First-principles data

Rh2Ru3 [C2/m], under +2.25% shear between [001] and [010] | PBE | mean nearest-neighbour distance: 2.634 Å | shortest bond length from Ru to its first coordination sphere: 2.596 Å | maximum distance from Ru to its first-shell neighbors: 2.785 Å
eta-AuSn4 [Ccce], +1% biaxial strain in the (001) plane, other dimensions held | r2SCAN | mean nearest-neighbour distance: 2.904 Å | shortest bond length from Sn to its first coordination sphere: 2.904 Å | maximum distance from Sn to its first-shell neighbors: 3.096 Å
ordered WS0.5Se1.5 [P3m1], -3.6% biaxial strain parallel to (0001), zero out-of-plane strain | rev-vdW-DF2 | mean nearest-neighbour distance: 2.482 Å | shortest bond length from W to its first coordination sphere: 2.404 Å | maximum distance from W to its first-shell neighbors: 2.526 Å
AlGaIn4P6 [Cm], under +2.25% shear between [001] and [010] | PBEsol | mean nearest-neighbour distance: 2.459 Å | shortest bond length from Ga to its first coordination sphere: 2.393 Å | maximum distance from Ga to its first-shell neighbors: 2.398 Å
CuLu2S4 [I4/mmm], fixed Ce2CuS4 cell | PBEsol | mean nearest-neighbour distance: 2.438 Å | mean distance d_avg of the 9 nearest atoms from the Lu site: 3.018 Å
CrMoN2 [Pmm2], +2% biaxial strain in the (001) plane, other dimensions held | PBE | mean nearest-neighbour distance: 2.122 Å | shortest bond length from Cr to its first coordination sphere: 2.110 Å | maximum distance from Cr to its first-shell neighbors: 2.126 Å
As2BaMo2 [I4/mmm], fixed BaCr2As2 cell | PBE | mean nearest-neighbour distance: 2.728 Å | mean distance d_avg of the 8 nearest atoms from the Mo site: 2.694 Å
HfZr5N6 [C2/m], +1.5% uniaxial strain along [001], other dimensions held | PBE | mean nearest-neighbour distance: 2.283 Å | shortest bond length from N to its first coordination sphere: 2.268 Å | maximum distance from N to its first-shell neighbors: 2.339 Å
Ge3Si3N8 [Cc], +2.4% biaxial strain in the (001) plane, other dimensions held | PBE | mean nearest-neighbour distance: 1.796 Å | shortest bond length from N to its first coordination sphere: 1.763 Å | maximum distance from N to its first-shell neighbors: 1.912 Å
ordered Ti0.5Zr0.5O2 [Pmmn], fixed HfZrO4 cell | LDA | mean nearest-neighbour distance: 2.000 Å | mean distance d_avg of the 8 nearest atoms from the Ti site: 2.175 Å
Bi2SbScSe2Te4, two-dimensional crystal, isotropic in-plane strain of +1.5% | PBE | mean nearest-neighbour distance: 2.922 Å | thickness t measured between outermost atomic centres: 7.146 Å | shortest bond length from Sb to its first coordination sphere: 2.915 Å | maximum distance from Sb to its first-shell neighbors: 3.312 Å
MgSe3Si, two-dimensional crystal | PBE | mean nearest-neighbour distance: 2.541 Å | thickness t measured between outermost atomic centres: 6.457 Å | lattice parameter along the a axis: 3.641 Å | average distance from the Se site to the atoms in its nearest-neighbour shell: 2.660 Å
ordered Hf0.5Zr0.5O2 [I4_1/a], under +3% shear between [110] and [001] | PBE | mean nearest-neighbour distance: 2.064 Å | shortest bond length from Hf to its first coordination sphere: 2.083 Å | maximum distance from Hf to its first-shell neighbors: 2.097 Å
NaAgH2O2 [Pma2], +2.4% biaxial strain in the (010) plane, other dimensions held | PBEsol | mean nearest-neighbour distance: 1.400 Å | shortest bond length from O to its first coordination sphere: 0.983 Å | maximum distance from O to its first-shell neighbors: 0.989 Å
ScAl3O6 [R3], -1.5% biaxial strain in the (0001) plane, other dimensions held | PBEsol | mean nearest-neighbour distance: 1.867 Å | shortest bond length from O to its first coordination sphere: 1.841 Å | maximum distance from O to its first-shell neighbors: 2.187 Å
Si3SnTi2V2 [Pm], fixed Ti2V2Si3Ge cell | PBE | mean nearest-neighbour distance: 2.453 Å | mean distance d_avg of the 9 nearest atoms from the Sn site: 2.670 Å
spinel Cr2MgS4, fixed CdCr2S4 cell | r2SCAN | mean nearest-neighbour distance: 2.447 Å | mean distance d_avg of the 4 nearest atoms from the Mg site: 2.458 Å
ordered Ta0.25Nb0.75N [Imm2], +2.4% biaxial strain parallel to (001), zero out-of-plane strain | PBEsol | mean nearest-neighbour distance: 2.213 Å | shortest bond length from Nb to its first coordination sphere: 2.217 Å | maximum distance from Nb to its first-shell neighbors: 2.244 Å
PbSnSeTe [P4/mmm], +1.2% shear strain between [110] and [001] | PBEsol | mean nearest-neighbour distance: 3.100 Å | shortest bond length from Sn to its first coordination sphere: 3.100 Å | maximum distance from Sn to its first-shell neighbors: 3.116 Å
AlGaInSb3 [P3m1], under +6.75% shear between [1-100] and [0001] | PBE | mean nearest-neighbour distance: 2.716 Å | shortest bond length from Ga to its first coordination sphere: 2.705 Å | maximum distance from Ga to its first-shell neighbors: 2.747 Å
NiPdPt2Si4 [Pm], under +3.6% shear between [100] and [010] | PBEsol | mean nearest-neighbour distance: 2.363 Å | shortest bond length from Pt to its first coordination sphere: 2.348 Å | maximum distance from Pt to its first-shell neighbors: 2.870 Å
SZn [P6_3/mmc], fixed NiS cell | PBE | mean nearest-neighbour distance: 2.378 Å | mean distance d_avg of the 8 nearest atoms from the Zn site: 2.432 Å
Cs2LaO8Ta2 [P4/mmm], uniaxially strained by +1.6% along [100], zero transverse strain | PBE | mean nearest-neighbour distance: 2.321 Å | shortest bond length from Cs to its first coordination sphere: 3.276 Å | maximum distance from Cs to its first-shell neighbors: 3.392 Å
Rh | PBEsol | mean nearest-neighbour distance: 2.681 Å | lattice parameter along the a axis: 3.792 Å | mean distance d_avg of the 12 nearest atoms from the Rh site: 2.681 Å; vs observed: a = 3.78 Å (fcc)
As2S2Se, two-dimensional crystal, isotropic in-plane strain of +1% | PBE | mean nearest-neighbour distance: 2.317 Å | thickness t measured between outermost atomic centres: 2.954 Å | shortest bond length from S to its first coordination sphere: 2.279 Å | maximum distance from S to its first-shell neighbors: 2.308 Å
BO2N [Pmm2], on the lattice of BC2N | PBE | mean nearest-neighbour distance: 1.426 Å | mean distance d_avg of the 4 nearest atoms from the O site: 1.731 Å
rock-salt BrRb [Fm-3m], +3% biaxial strain parallel to (110), zero out-of-plane strain | PBE | mean nearest-neighbour distance: 3.562 Å | shortest bond length from Br to its first coordination sphere: 3.562 Å | maximum distance from Br to its first-shell neighbors: 3.615 Å
PbPd3Se4 [Pmmm], fixed PbPd3S4 cell | LDA | mean nearest-neighbour distance: 2.362 Å | average distance from the Se site to the atoms in its nearest-neighbour shell: 2.323 Å
NbTe4W, two-dimensional crystal | PBEsol | mean nearest-neighbour distance: 2.724 Å | thickness t measured between outermost atomic centres: 3.830 Å | lattice parameter along the a axis: 3.526 Å | unit-cell parameter b: 6.112 Å | mean distance d_avg of the 3 nearest atoms from the Te site: 2.748 Å
β-Ga2O3, +1.5% biaxial strain parallel to (010), zero out-of-plane strain | PBEsol | mean nearest-neighbour distance: 1.882 Å | shortest bond length from Ga to its first coordination sphere: 1.850 Å | maximum distance from Ga to its first-shell neighbors: 2.097 Å
Cd4S6Si [Cc], under +3.6% shear between [010] and [100] | PBEsol | mean nearest-neighbour distance: 2.338 Å | shortest bond length from S to its first coordination sphere: 2.113 Å | maximum distance from S to its first-shell neighbors: 2.542 Å
Nb2O5 [Pmmn], +2.25% biaxial strain in the (010) plane, other dimensions held | r2SCAN | mean nearest-neighbour distance: 1.864 Å | shortest bond length from O to its first coordination sphere: 1.769 Å | maximum distance from O to its first-shell neighbors: 2.200 Å